Computed values

WTaSSe3 (space group P3m1, no. 156), neutral S vacancy (V_S), 24-atom cell
functional: optB88-vdW
remark: doubtful
density of states within about 0.4 eV of the Fermi level: 0.349 states/eV per atom

Hf2ZrSe6 (space group C2/m)
functional: PET-OMAD-S (machine-learned potential)
remark: doubtful: it includes the strain energy of another functional's geometry
formation energy: -1.33 eV/atom

RuMoP (space group P31m, no. 157), neutral Ru-on-Mo antisite (Ru_Mo), 27-atom cell, from the pure elements
functional: PET-OMat-S (machine-learned potential)
formation energy: 0.25 eV

In2SeS (space group Cm, no. 8)
functional: PBE+D3(BJ)
formation energy: -0.53 eV/atom

MgGeTi2O6, sheet
functional: DFT-PBEsol
remark: doubtful: the cell and its end members may not have kept one structure
energy of mixing from GeTiO3 and MgTiO3 as such sheets: -36.65 meV/atom

HfZrO4 (space group Cmmm), (100) surface, 13.7 Å film
functional: HSE06@PBE
electron affinity: 2.96 eV

C15 Bi2K, Y atom occupying a K lattice site (Y_K), 1 in 8
functional: DFT-PBEsol
remark: doubtful: the k-mesh, or the interpolation on it, may be too coarse
substitution energy: 1.49 eV

Ti4NbHf3Si8 (space group Pmm2, no. 25)
functional: LDA (VWN)
density of states within about 0.4 eV of the Fermi level: 0.577 states/eV per atom